Computed values

crystal & case & method & remark & result \\
\hline
additional Ru atom in porous low-k organosilicate (SiCOH) containing two CH3 groups for every three Si & total cell charge 0, mean over cells of the lowest-energy site & HSE06 on r2SCAN geometries & not checked against measurements; the glass is a bond-switching model & solution energy relative to a free ruthenium atom -1.29 eV \\
Cl adsorbed on clean RuAl(110), coverage 4.0 nm⁻² & reaction 1/2 Cl2(g) → Cl(surface), 1.00 nm² slab cell & r2SCAN+rVV10 & this method missed its lab check; r2SCAN+rVV10's magnetism here may be an artefact & cumulative average reaction energy up to this coverage, starting from zero -2.56 eV; mean reaction energy between 1.0 nm⁻² and this coverage -2.58 eV \\